Calculations on the CH3CH* → CH2CH* + H* step on a η2-CuAl(001) slab with Al/Cu termination, Miller indices referred to axes b < c < a with optB88-vdW//rev-vdW-DF2 (remark: not checked against measurements) yield a ΔEr (each adsorbed species calculated separately) of 0.33 eV. With DFT (r2SCAN), we obtain for an H atom (neighbours Ga at 1.76 Å (which has 4 O), In at 1.84 Å (5 O); nearest O at 2.30 and 2.33 Å) at an O vacancy with one H 3.4 Å away (charge 0; as H on metal; the missing O was bonded to 2 In and 2 Ga; the metals nearest to the vacant site are Ga at 1.9 Å, In at 2.0 Å, Zn at 2.2 Å, Ga at 2.9 Å and Zn at 3.7 Å) in amorphous In-Ga-Zn-O (In:Ga:Zn = 3:2:1) (remark: not checked against measurements; a learned potential made the glass; this form is never the stable one in HSE06) a ¹H isotropic hyperfine coupling constant of 29.2 MHz, an A_min(¹H) (hyperfine principal value of smallest magnitude) of 27.5 MHz, a ¹H A-tensor principal value (middle by absolute value) of 28.2 MHz and a largest-magnitude eigenvalue of the ¹H hyperfine matrix of 32.0 MHz. With DFT (r2SCAN), we obtain for an O atom (bonded to 1 In, 1 Ga and 1 Zn; 3.04 Å from the defect) at an O vacancy holding one H (charge -1; as H on metal; the missing O was bonded to 1 Ga and 2 Zn; nearest metals Zn at 1.2 Å, Zn at 1.8 Å, Ga at 1.9 Å, Zn at 3.3 Å and Ga at 3.8 Å) in low-density a-InGaZnO4 model with ρ = 5.53 g·cm⁻³ (remark: not checked against measurements; a learned potential made the glass; it may ionize in a larger cell; metals trap two of the electrons, and in HSE06 such forms are almost never as stable as charge +1; without the cell's charged background, about 0.2 eV higher per unit of positive charge; with the core hole its sign may differ) a ΔEB(O 1s, initial state) with respect to the pristine-film O average of -0.23 eV and an initial-state O 1s core-level binding energy shift relative to the same atom in the defect-free structure of 0.24 eV. With ωB97X-D3(BJ), we obtain for the gas-phase silylation reaction Nb(CH3)3Cl2 + Si2H6 → Nb(SiH3)(CH3)2Cl2 + SiH3CH3 an activation entropy ΔS‡ at 298 K and 1 bar for the singlet pathway from isolated reactants of -215.4 J/(mol K) and a change in zero-point energy on going from the free reactants to the singlet transition state of 24.9 kJ/mol. With hybrid DFT (HSE06), we obtain for a Re-for-Si substitution (Re(Si)) in alpha-quartz O2Si (P3221) (charge +1, spin 1, about C2 symmetry, nucleus: O with 2 Si at 1.60 to 1.62 Å, 3.52 Å from the atom with the most spin, mean of 2 alike) a ¹⁷O principal hyperfine coupling constant (smallest in magnitude) of -0.09 MHz, a principal component of A(¹⁷O) with the second-largest magnitude of -0.15 MHz, a largest-magnitude principal value of the ¹⁷O hyperfine tensor of -0.96 MHz and a core-polarisation term of the isotropic ¹⁷O HFCC of 0.09 MHz. Calculations on one impact of a neutral 15 eV Ar atom on monolayer of WSe2 (incident along the normal, aimed at a point 0.1 Å from the highest W atom, on a line that passes 1.84 Å from Se at the top and 1.87 Å from Se at the top, slab at 0 K, depths below the host's highest atom, negative above it) with r2SCAN molecular dynamics (remark: one trajectory, not a mean) yield a kinetic energy of the impinging particle at a simulation time of 65 fs of 3.49 eV, a kinetic energy of the impinging particle at a simulation time of 79.5 fs of 4.85 eV, a kinetic energy of the impinging particle at a simulation time of 92.7 fs of 5.17 eV and a kinetic energy of the impinging particle at a simulation time of 105.7 fs of 5.23 eV. With r2SCAN+rVV10, we obtain for the reaction O-Ga(NMe2)2* + H2O → O-Ga(NMe2)(OH)* + HNMe2 (co-reactant's ligand exchange; following O-H* + Ga(NMe2)3 → O-Ga(NMe2)2* + HNMe2; the grafted Ga is bonded to one O and one OH of the surface) on hydroxylated rutile SnO2(110), with 4.7 terminal OH and 4.7 bridging OH per nm² (1.29 nm² cell) (remark: sensitive to the slab's thickness; the reference surface relaxed to a lower form; the starting surface has a lower form; the surface rearranged as it relaxed) a lower limit of the transition-state imaginary frequency of 650 cm^-1. Calculations on the etch step (*Ge)SiI3 + H2O(g) → *GeH + SiI3(OH)(g) (H2O breaking the last Si-Ge back bond) on Ge(111), with one H on each top Ge atom (1.25 nm² cell) with transition-state theory on rev-vdW-DF2//r2SCAN+rVV10 (remark: r2SCAN+rVV10 missed its lab check on barriers) yield a log base 10 of the number of barrier crossings per second per open site from the gas at 25 °C and 1 Torr of -20.9, a log base 10 of the number of barrier crossings per second per open site from the gas at 250 °C and 1 Torr of -11.0, a log base 10 of the number of barrier crossings per second per open site from the gas at 600 °C and 1 Torr of -5.6, a log10 of the rate constant in s⁻¹ for reaction from the adsorbed state at 25 °C of -15.3 and a log10 of the rate constant in s⁻¹ for reaction from the adsorbed state at 250 °C of -4.4. Calculations on a reaction intermediate along the gas-phase insertion pathway from MoI4 and SiF2 to Mo(SiF2I)I3 (triplet, with both the old and the new bonds, off the path) with ωB97M-V//ωB97X-D3(BJ) (remark: not checked against measurements) yield a relative enthalpy at 298 K (vs. separated reactants) of -78.3 kJ/mol. With r2SCAN-D4//ωB97X-D3(BJ), we obtain for the exchange reaction Rh(CH3)F5(g) + Al(CH3)3(g) → Rh(CH3)2F4(g) + Al(CH3)2F(g) (remark: not checked against measurements; a species has a lower, rearranged form; a far lower saddle may exist; a species is a high-lying quartet, not what would really form) a H(TS) − H(separated reactants) at 298 K, quartet path, step 2 of 2 of -341.2 kJ/mol. Calculations on the recoil ejection of Ru from the surface of bare Ru(10-10) (kick along the outward normal to the Ru atom, which has 8 Ru-Ru bonds to the surface and is outermost, 0.92 nm² cell at 0 K, one trajectory after a recoil of 8.388 eV) with r2SCAN molecular dynamics yield a Ru height change z(14.47 fs) − z(0) of 0.56 Å, a Ru height change z(26.91 fs) − z(0) of 1.01 Å, a Ru height change z(43.72 fs) − z(0) of 1.54 Å, a Ru height change z(63.71 fs) − z(0) of 2.07 Å, a Ru height change z(84.07 fs) − z(0) of 2.52 Å and a Ru height change z(114.57 fs) − z(0) of 3.04 Å. Calculations on the reaction WCl6(g) + 3 H2O(g) → W(s) + 3/2 O2(g) + 6 HCl(g) with optB88-vdW//rev-vdW-DF2 (remark: this method missed its lab check, putting depositions too far uphill) yield an electronic energy change of the reaction, ΔE of 8.84 eV, a Gibbs reaction energy at 200 °C, all gases at 1 bar each of 5.95 eV, a Gibbs reaction energy at 300 °C, all gases at 1 bar each of 5.47 eV and a Gibbs reaction energy at 400 °C, all gases at 1 bar each of 4.99 eV. Calculations on the band of the bend of SiH bonded to two Ge and Si (the higher in wavenumber of 2 such; one mode per cell) at the reacting site after the step BH3(g) → BH2* + H* (at the two atoms of one dimer (bare Si and bare Si)) on bare Si0.25Ge0.75(001)-2×1 (cell covering 2.5 square nanometres) with rev-vdW-DF2 (remark: not checked against measurements; the product may have lower forms) yield an infrared band strength per cell for out-of-plane polarisation of 0.0 km/mol. Calculations on polar orthorhombic (Pca21) ZrO2 with Si on 3.12% of the cation sites and Sn on 3.12% of the cation sites (stress-free, one quasi-random Zr30SiSnO64 cell, uniform polarization reversal with the polar and spacer layers swapping roles) with HSE06 on r2SCAN+rVV10 geometries (remark: not checked against measurements) yield a polarization switching barrier of 8.4 meV per formula unit. Calculations on a Ga vacancy near the HfO2/GaN(0001) interface (d = 6.1 Å from interface 1 into GaN, (0001) Ga-face of GaN abutting HfO2, NN: 4 N) with HISS (remark: one site in one model; a broken-symmetry spin state; the same calculation in HSE06 missed its lab check) yield a spacing of the (q/q−1) and (q+1/q) charge transition levels, U_eff = ε(q/q−1) − ε(q+1/q), at q = 0 of 0.53 eV. Calculations on the [010]-oriented step edge on the (100) face of cubic Pt (Fm-3m) (no reconstruction, monolayer-high, from the (501) vicinal surface with 9.8 Å wide terraces) with DFT (PBEsol) (remark: such dipoles came out smaller than the few measured ones) yield an electric dipole moment of one repeat length of step (positive for work function change ΔΦ < 0) of 0.196 D. With RPBE//r2SCAN+rVV10, we obtain for the reaction SiH2CH3* → SiH2* + CH3* (decomposition of an adsorbed fragment; the group's CH3 moves to a surface Si atom that is two bonds from its site, and its Si atom bonds to a surface Ge atom that is two bonds from its site) at the two atoms of one dimer (Si-SiH2CH3 and Si-H) on otherwise clean 2×1 surface of fully strained Si0.5Ge0.5(001) on Si, in-plane strain −2.0% (cell cross-section 2.36 nm² parallel to the surface) (remark: not checked against measurements; a state with two lone dangling bonds may have a lower, spin-polarized form; one random arrangement of the alloy; the reference surface relaxed to a lower form) an E_rxn of 0.26 eV. With DFT (r2SCAN), we obtain for an O atom (bonded to 1 In, 1 Ga and 2 Zn; 3.72 Å from the defect) at an O vacancy with one H 2.7 Å away (charge -1; as H on metal; the missing O was bonded to 2 In and 2 Zn; the metals nearest to the vacant site are In at 1.7 Å, Zn at 1.9 Å, In at 2.0 Å, Zn at 2.7 Å and Ga at 3.6 Å) in amorphous In-Ga-Zn oxide (In:Ga:Zn = 5:1:6) (remark: such values missed their lab check; a learned potential made the glass; it may ionize in a larger cell; metals trap two of the electrons, and in HSE06 such forms are almost never as stable as charge +1) a C_Q (e²qQ/h) of ¹⁷O of -3.12 MHz and an asymmetry ηQ of the quadrupole coupling tensor of 0.21. Calculations on a pair made of the F interstitial and a Li-for-Ga substitution (F(i)–Li(Ga)) in wurtzite GaN (μ_tot(q = 0) = 1 μB, μ_tot(q = -1) = 0 μB) with HSE06 + one-dimensional multiphonon theory (remark: the same atoms are lower as another defect; from an extrapolated curve; near or past the s-wave limit, so it only shows fast capture; such values missed their lab check badly, and real capture can be far faster) yield a hole-capture cross section of the -1 charge state at 300 K, direct multiphonon process of 8.2e-14 cm², a hole-capture cross section of the -1 charge state at 150 K, direct multiphonon process of 1.2e-13 cm², a hole-capture cross section of the -1 charge state at 450 K, direct multiphonon process of 7.2e-14 cm², a Cp (300 K, direct multiphonon capture, defect charge q = -1 before capture) of 8.2e-07 cm³/s and a thermal activation energy of σp near 300 K, hole capture by the defect in charge state -1 of -0.01 eV. With PBEsol ΔSCF on r2SCAN geometries, we obtain for Cl on C's site next to Ga on Si's site in 4H-SiC (P63mc) (4H polytype, charge -2, on the C site with 4 Si at 1.88 to 1.90 Å and the Si site with 4 C at 1.88 to 1.89 Å, atom: Ga with 3 C at 1.94 Å and 1 Cl at 2.30 Å, part of the defect) (remark: such values missed their lab check, which had only other elements) a Ga 2p core-level shift with respect to Ga_Si in the -1 charge state of 0.60 eV. Calculations on the band of the Ge-Si stretch of SiH bonded to two Cl and Ge (one mode per cell) at the reacting site after the step SiHCl3(g) → SiHCl2* + Cl* (at two bonded surface atoms (bare Ge and bare Ge)) on otherwise H-covered Si(110) (1.3 nm² cell) with r2SCAN+rVV10 (remark: the product may have lower forms) yield an average length of the bonds undergoing the stretching vibration of 2.403 Å, a Cartesian IFC between the bonded atoms in the bond direction of 7.8 eV/Å² and a fraction of the band's vibrational character from the assigned motion of 67 %. With DFT-LDA, we obtain for Sn-doped monoclinic HfO2 (P21/c) with 6.25% of cation sites substituted (on a (001) polar-phase template at 0% epitaxial strain, in its own energetically favored orientation, one Hf30Sn2O64 quasirandom configuration) (remark: not checked against measurements) a smallest pseudocubic lattice constant of 4.977 Å, an intermediate axis length of the pseudocubic unit cell of 5.186 Å and a longest edge of the pseudocubic cell of 5.207 Å. With RPBE on rescaled r2SCAN geometries, we obtain for mode I cleavage on (101) in orthorhombic SiTi (Pnma) (FeB-type structure, b < c < a setting, cleaved across a 0.38 Å interplanar gap, Ti-terminated on both faces) (remark: not checked against measurements) an ideal work of separation to form two surfaces relaxed with (1×1) periodicity of 3.97 J m⁻², a sum of the unrelaxed surface energies of the two cleavage faces (γ1 + γ2) of 4.64 J m⁻² and a peak cohesive stress in unrelaxed cleavage, approximated by the stress at r2SCAN's peak-stress opening of 28.3 GPa. With rev-vdW-DF2, we obtain for an ordered monolayer of the sulfonic acid C4H10O3S (R-SO3H → RSO3* + H*, R = butyl, H* on a surface anion) on bare tetragonal SrTiO3(001), TiO2-ended (3.3 × 10¹⁴ molecules/cm², 1 per cell) (remark: this kind of calculation missed its lab check) an adlayer thickness from the outermost atom of the uncoated surface to that of the adsorbates, disregarding hydrogen of 5.8 Å. With DFT (r2SCAN), we obtain for an N vacancy with added H near the Al2O3/GaN(0001) interface (interface 1 (Al2O3 on Ga-polar GaN(0001)), 1.5 Å into the GaN) (remark: one site in one model; a metastable level in HSE06; the passivant doesn't stay bonded at the defect; includes a wider rearrangement of the stack; its depth differs with its charge; the same calculation in HSE06 missed its lab check) an energy of the +4/+3 transition level relative to the valence-band edge of GaN of 1.84 eV. With DFT (r2SCAN), we obtain for Ti_Sc substitutional defect at the coincidence-site interface of Al3Sc(111) and TiN(111), the latter N-terminated (solute coverage 1 atom per 0.87 nm², 1:4 coincidence cell, 0° rotation, TiN strained -3.4% and -3.4%) (remark: not checked against measurements; an idealized interface, with no sites tried inside the TiN; the conductor would break within itself first) an E_seg^surf for solute left on TiN after separation (reference: substitutional site in bulk Al3Sc, negative if bound) of -2.10 eV. With rev-vdW-DF2//r2SCAN+rVV10, we obtain for the ligand transfer O* + CF4 → O-CF3* + F*, which hands F to a top Hf atom (originally bonded to 5 O) on adsorbate-free amorphous HfO2 (simulation cell with a 1.19 nm² cross-section parallel to the surface) (remark: not checked against measurements; one patch of a glass that a learned potential made) a binding energy of the reactant on the surface before reaction (negative if bound) of -0.30 eV, an E(product) − E(separated reactants) of -1.86 eV and a best-site reaction energy, ΔEr, with the separated reactants as the zero of energy of -2.66 eV. With optB86b-vdW on r2SCAN geometries, we obtain for V migration by the vacancy mechanism in TaN (P-62m) (on Ta's site, paired with a vacancy of Ta, rich limits set by the pure elements or spontaneous vacancies, ignoring other compounds) (remark: the same calculation in r2SCAN missed its lab check; may not be converged with the cell's size; diffusion in real samples may be far faster) an activation energy of diffusion with equilibrium vacancies, Ta-rich of 6.71 eV and an activation energy of diffusion with equilibrium vacancies, N-rich of 4.03 eV. With PBE0-D3(BJ)/SMD//B3LYP-D4, we obtain for Si–C bond breaking by HF molecules in aqueous solution for Si(OH)3–CH2F, a cluster model of an unexposed or plasma-treated low-k dielectric film (microsolvated by 3 extra waters, 1 mol/L etchant, associative route) (remark: this method missed its lab check) a reactant-complex free energy at 25 °C, referenced to the free reactants of 11.7 kJ/mol, a ΔG_TS1 referenced to the separate reactants (Si–F bond making and H transfer, T = 25 °C) of 55.7 kJ/mol, a ΔG(INT) vs. separated reactants (adduct, 25 °C) of 28.4 kJ/mol, a G(TS2) − ΣG(isolated reactants) for Si–C bond breaking with H transfer at 25 °C of 148.0 kJ/mol and a ΔG of the product complex vs. separated reactants (25 °C) of -104.9 kJ/mol. With r2SCAN+rVV10, we obtain for an O atom (in C2H6AlO; bonded to H and Al) of the adsorbed product of the step O-AlEt2* + H2O → O-AlEt(OH)* + C2H6 (earlier: AlEt3 monomer binds at O-H and loses Et as C2H6) on amorphous Ta2O5 with 4.7 OH per nm² (coverage 0.79 per nm²) (remark: one small patch, and a learned potential made the glass; the surface is metastable, as it has a lower form; the product may have lower forms) a d(O–H) of 0.96 Å, a d(O–Al) of 1.72 Å and a perpendicular height above the outermost heavy atom of the adsorbate-free substrate of -0.1 Å. With r2SCAN ΔSCF on r2SCAN+rVV10 geometries, we obtain for a C atom (in CO; bonded to O, and to 3 Ta of the surface) of reacted CO2 (split into CO (on Ta) and O (on Ta)) on clean Ta(110) (surface concentration Γ = 0.81 nm⁻²) (remark: not checked against measurements; other products may be lower) a XPS chemical shift of C 1s vs. C bonded to 2 O in CO2(g) (adsorbate-free surface work function added) of -8.89 eV, a carbon 1s chemical shift (initial-state part, relative to carbon bonded to 2 O in CO2 vapour, after adding the work function of the surface without adsorbates) of -2.70 eV and a final-state (FS) term of the C 1s CLS (ref. C bound to 2 O in CO2 gas, adsorbate-free surface WF added) of -6.19 eV. With PBEsol on rescaled r2SCAN geometries, we obtain for a free-standing 0.8 nm thick (100) film of CuAl2 (I4/mcm) (8 atomic layers, both faces Al-terminated and cut 1.09 Å above the next Al layer, with 3.5 O atoms/nm² adsorbed in an ordered layer on the top face, 300 K, current along [010]) (remark: not checked against measurements; partly reconstructed from the ideal cut) a conductance per unit width in the ballistic limit (Fermi energy shifted by -0.2 eV) of 5.83 G₀/nm, a conductance per unit width in the ballistic limit (Fermi energy shifted by -0.1 eV) of 5.42 G₀/nm, a conductance per unit width in the ballistic limit (Fermi energy shifted by +0.1 eV) of 5.76 G₀/nm and a conductance per unit width in the ballistic limit (Fermi energy shifted by +0.2 eV) of 5.63 G₀/nm.